Computed values

[MS-PBEl] SrGa₂B₂O₇ (R32) (remark: doubtful: it includes the strain energy of another functional's geometry): formation energy = -2.3 eV per atom
[WC] SrBiSe₃ (C2/m) (remark: doubtful: it includes the strain energy of another functional's geometry): formation energy = -0.9 eV per atom
[DFT (PBEsol)] PdPt₂Te₆ (R3̄): formation energy = -0.4 eV per atom
[PET-OMat-S (machine-learned potential)] ordered Cd₀.₅Zn₀.₅S (Pmn2₁): formation energy = -0.7 eV per atom